Computed values

amorphous In-Ga-Zn-O (In:Ga:Zn = 2:3:1), H atom (neighbours Ga at 1.62 Å (which has 3 O), In at 2.17 Å (5 O); nearest O at 2.66 and 2.78 Å) at an O vacancy holding one H (charge 0; as H on metal; the missing O was bonded to 1 In, 2 Ga and 1 Zn; nearest metals Ga at 1.8 Å, Ga at 2.2 Å, In at 2.4 Å, Zn at 2.9 Å and Ga at 3.6 Å)
functional: HSE06 on r²SCAN geometries
remark: not checked against measurements; a learned potential made the glass; it may ionize in a larger cell; this form is never the stable one in HSE06
isotropic ¹H hyperfine coupling: 4.5 MHz
principal ¹H hyperfine value (smallest in size): 3.1 MHz
principal ¹H hyperfine value (middle in size): 3.2 MHz
principal ¹H hyperfine value (largest in size): 7.1 MHz

amorphous In-Ga-Zn oxide (In:Ga:Zn = 4:1:1), H atom (neighbours In at 1.86 Å (which has 5 O), In at 1.90 Å (5 O); nearest O at 2.35 and 2.46 Å) at an O vacancy with one H 4.0 Å away (charge 0; as H on metal; the missing O was bonded to 3 In and 1 Ga; the metals nearest to the vacant site are In at 1.8 Å, In at 1.9 Å, In at 2.5 Å, In at 3.3 Å and In at 3.4 Å)
functional: HSE06 on r²SCAN geometries
remark: not checked against measurements; a learned potential made the glass; it may ionize in a larger cell; this form is never the stable one in HSE06
isotropic ¹H hyperfine coupling: 13.7 MHz
principal ¹H hyperfine value (smallest in size): 12.4 MHz
principal ¹H hyperfine value (middle in size): 13.0 MHz
principal ¹H hyperfine value (largest in size): 15.5 MHz

amorphous Ga-Zn oxide (Ga:Zn = 1:2), H that isn't a hydroxyl's at an O vacancy holding one H (charge 0; with one electron trapped on metals)
functional: HSE06 on r²SCAN geometries
remark: not checked against measurements; a learned potential made the glass; such forms are almost never the stable ones; some sites may ionize in a larger cell; some sites aren't minima in HSE06
isotropic ¹H hyperfine coupling (mean over 24 sites): 53 MHz
isotropic ¹H hyperfine coupling (lowest of 24 sites): 0.0 MHz
isotropic ¹H hyperfine coupling (highest of 24 sites): 277 MHz
scatter (1σ) of the isotropic ¹H hyperfine coupling (over 24 sites): 69 MHz
isotropic ¹H hyperfine coupling (mean over the 4 sites where it's bonded to 1 Ga): 53 MHz
isotropic ¹H hyperfine coupling (mean over the 11 sites where it's bonded to 1 Ga and 1 Zn): 33 MHz

In-Zn-O in the amorphous phase (In:Zn at. ratio 1:5), H atom (neighbours Zn at 1.75 Å (which has 2 O), Zn at 1.87 Å (3 O); nearest O at 2.94 and 3.02 Å) at an O vacancy holding one H (charge 0; as H on metal; the missing O was bonded to 1 In and 3 Zn; nearest metals Zn at 1.7 Å, Zn at 2.0 Å, Zn at 2.2 Å, In at 2.7 Å and Zn at 3.2 Å)
functional: r²SCAN
remark: not checked against measurements; a learned potential made the glass
isotropic ¹H hyperfine coupling: 130 MHz
principal ¹H hyperfine value (smallest in size): 127 MHz
principal ¹H hyperfine value (middle in size): 128 MHz
principal ¹H hyperfine value (largest in size): 134 MHz

amorphous Ga-Zn oxide (Ga:Zn = 1:1), H atom (neighbours Zn at 1.67 Å (which has 3 O), Zn at 1.68 Å (3 O); nearest O at 2.52 and 2.65 Å) at an O vacancy holding one H (charge 0; as H on metal; the missing O was bonded to 1 Ga and 3 Zn; nearest metals Zn at 1.7 Å, Zn at 2.0 Å, Ga at 2.2 Å, Zn at 2.7 Å and Zn at 3.0 Å)
functional: HSE06 on r²SCAN geometries
remark: not checked against measurements; a learned potential made the glass; it may ionize in a larger cell; this form is never the stable one in HSE06
isotropic ¹H hyperfine coupling: 22.8 MHz
principal ¹H hyperfine value (smallest in size): 21.1 MHz
principal ¹H hyperfine value (middle in size): 21.3 MHz
principal ¹H hyperfine value (largest in size): 25.9 MHz

amorphous In-Ga-Zn-O (In:Ga:Zn = 2:1:1), H atom (neighbours Zn at 1.67 Å (which has 3 O), In at 1.83 Å (4 O); nearest O at 2.32 and 2.72 Å) at an O vacancy with one H 3.4 Å away (charge 0; as H on metal; the missing O was bonded to 3 In and 1 Zn; the metals nearest to the vacant site are Ga at 1.7 Å, In at 1.8 Å, In at 2.3 Å, Zn at 2.9 Å and In at 3.6 Å)
functional: r²SCAN
remark: not checked against measurements; a learned potential made the glass; this form is never the stable one in HSE06
isotropic ¹H hyperfine coupling: 10.6 MHz
principal ¹H hyperfine value (smallest in size): 9.2 MHz
principal ¹H hyperfine value (middle in size): 9.7 MHz
principal ¹H hyperfine value (largest in size): 12.9 MHz

amorphous In-Ga-Zn-O (In:Ga:Zn = 1:1:2), H atom (neighbours Ga at 1.61 Å (which has 3 O), Ga at 1.79 Å (4 O); nearest O at 2.48 and 2.49 Å) at an O vacancy with one H 3.1 Å away (charge 0; as H on metal; the missing O was bonded to 2 Ga and 1 Zn; the metals nearest to the vacant site are In at 1.9 Å, Zn at 2.2 Å, Ga at 2.7 Å, In at 3.0 Å and Ga at 3.1 Å)
functional: LAK on r²SCAN geometries
remark: not checked against measurements; a learned potential made the glass; it may ionize in a larger cell; this form is never the stable one in HSE06
isotropic ¹H hyperfine coupling: 4.2 MHz
principal ¹H hyperfine value (smallest in size): 3.1 MHz
principal ¹H hyperfine value (middle in size): 3.3 MHz
principal ¹H hyperfine value (largest in size): 6.1 MHz

amorphous In-Ga-Zn oxide (In:Ga:Zn = 3:2:1), H atom (neighbours Zn at 1.74 Å (which has 4 O), Zn at 1.80 Å (4 O); nearest O at 2.55 and 2.60 Å) at an O vacancy with one H 2.8 Å away (charge 0; as H on metal; the missing O was bonded to 1 In, 1 Ga and 2 Zn; the metals nearest to the vacant site are Ga at 2.0 Å, In at 2.0 Å, Zn at 2.2 Å, Zn at 2.5 Å and In at 3.6 Å)
functional: LAK on r²SCAN geometries
remark: not checked against measurements; a learned potential made the glass; it may ionize in a larger cell; this form is never the stable one in HSE06
isotropic ¹H hyperfine coupling: 98 MHz
principal ¹H hyperfine value (smallest in size): 96.0 MHz
principal ¹H hyperfine value (middle in size): 96.0 MHz
principal ¹H hyperfine value (largest in size): 101 MHz

amorphous Ga2O3 (a-Ga2O3), H atom (neighbours Ga at 1.56 Å (which has 3 O); nearest O at 2.79 and 2.85 Å) at an O vacancy holding one H (charge 0; as H on metal; the missing O was bonded to 3 Ga; nearest metals Ga at 1.9 Å, Ga at 2.1 Å, Ga at 2.3 Å, Ga at 3.1 Å and Ga at 3.1 Å)
functional: HSE06 on r²SCAN geometries
remark: not checked against measurements; a learned potential made the glass; this form is never the stable one in HSE06
isotropic ¹H hyperfine coupling: 8.4 MHz
principal ¹H hyperfine value (smallest in size): 0.4 MHz
principal ¹H hyperfine value (middle in size): 1.5 MHz
principal ¹H hyperfine value (largest in size): 23.2 MHz